First-principles data

MnPd2Pb in Fm-3m (+1.2% biaxial strain in the (001) plane) was studied in r²SCAN, where its crystal density equals 11.40 g/cm^3, its mean nearest-neighbor separation equals 2.823 Å, its shortest Pd nearest-neighbour distance equals 2.823 Å, its distance from palladium to the furthest atom in its first coordination sphere equals 2.823 Å and its relative change in the (001) interplanar spacing equals -2.151 %.

Within r²SCAN, ordered FeAl1.5Ga0.5 in C2, No. 5 is found to have an average distance from Al to its 10 nearest neighbors of 2.570 Å and an average distance from Ga to its 10 nearest neighbors of 2.571 Å.